Computed values

We ran RS-DDH on a neutral arsenic-on-phosphorus antisite defect in As$_3$Ga$_2$In$_2$P (#42) (32-atom cell) and found that its calculated largest E$_g$ near the Fermi energy is 0.615 eV and its calculated HOMO-LUMO energy gap ΔE$_{HL}$ is 0.615 eV.
When CdMg$_3$O$_4$ (#31) is calculated with r²SCAN-L, the calculated largest E$_g$ near the Fermi energy is 2.491 eV and the calculated HOMO-LUMO energy gap ΔE$_{HL}$ is 2.491 eV.